{"formula": "Co3RhPt4", "sg": "Pmma", "xc": "DFT-r2SCAN", "formation energy per atom [eV atom⁻¹]": -0.10}
{"formula": "Y2SnAs", "sg": "Cmcm, orthorhombic", "xc": "r2SCAN+rVV10", "remark": "metallic, and in good metals electrons carry most of the heat", "Pugh ratio (K/G)": 1.65, "longitudinal sound velocity [km/s]": 4.81, "v_t [km/s]": 2.79, "mean sound speed [km/s]": 3.09, "Debye temperature θ_D [K]": 311, "lower limit of lattice thermal conductivity [W/mK]": 0.66}